Computed values

Calculations on an atomically thin sheet of Pt2SnS3Se3 [Cm] (1-layer) with PBE+D3(BJ) yield a mean NN distance of 2.450 Å, a thickness excluding van der Waals radii of 2.961 Å, an a-axis length of 3.660 Å and a lattice constant b of 18.94 Å.